Computed values

Zn2SnO4 (P4122) with In at 3.1×10²¹ cm⁻³ on 12.5% of Zn sites, neutral dopant in a periodic supercell, site coordinated by 4 O, undoped r2SCAN lattice parameters, site symmetry 2, without SOC
functional: LAK on r²SCAN geometries
remark: not checked against measurements; another form is close in energy, and other methods may prefer it
height of the Fermi level above the conduction band bottom in the undoped crystal with the same free-electron density and a uniform neutralising background: 1.916 eV

InN:Si (P6₃mc) with [Si] = 8.9×10²⁰ cm⁻³ (2.78% of In sites), periodic charge-neutral doping, pristine r2SCAN lattice constants, SOC not included
functional: LAK on r²SCAN geometries
remark: not checked against measurements
EF − EC: 1.496 eV

Se-substituted BAs (F-43m, 1.56% Se occupancy on the As site, 5.7×10²⁰ cm⁻³), periodic charge-neutral doping, pristine r2SCAN lattice constants, SOC not included
functional: r2SCAN
remark: not checked against measurements
EF − EC: 0.178 eV

GaP (F-43m) at 6.25% Si occupancy of the Ga site (1.5×10²¹ Si atoms per cm³), periodic charge-neutral doping, pristine r2SCAN lattice constants, SOC not included
functional: r2SCAN
remark: not checked against measurements; the sampled k-points may miss some valleys
EF − EC: 0.288 eV

MgZnO2 (Pmc21) with 6.25% of the Mg sites occupied by Sb (1.3×10²¹ cm⁻³), ordered alloy, periodic neutral dopants, undoped r2SCAN lattice parameters, site sym. m, w/o SOC
functional: r2SCAN
remark: not checked against measurements; another form is close in energy, and other methods may prefer it; the Fermi level is uncertain
EF − EC: 0.702 eV

heavily Si-doped InAlP2 (P-4m2) with 3.12% substitution on the Al sublattice (3.4×10²⁰ cm⁻³), ordered alloy, periodically repeated neutral dopants, lattice constants fixed at the undoped r2SCAN values, no SOC
functional: r2SCAN
remark: not checked against measurements; the sampled k-points may miss some valleys
height of the Fermi level above the conduction band bottom in the undoped crystal with the same free-electron density and a uniform neutralising background: 0.182 eV

GaP (F-43m) with Sn on 1.56% of the Ga sites (3.9×10²⁰ cm⁻³), periodic array of neutral dopants, at the undoped r2SCAN lattice, no spin-orbit coupling
functional: LAK on r²SCAN geometries
remark: not checked against measurements; the sampled k-points may miss some valleys
EF − EC: 0.130 eV

anatase TiO2 (I41/amd) with Ta on 6.25% of the Ti sites (1.8×10²¹ cm⁻³), periodic array of neutral dopants, at the undoped r2SCAN lattice, no spin-orbit coupling
functional: TASK on r²SCAN geometries
remark: not checked against measurements
electron Fermi energy (EF − Ec) from the unperturbed host band structure at the same carrier concentration: 0.431 eV
density of states at the Fermi energy for a rigid-band model of the pristine host with equal electron density: 8.7e+21 per eV per cm³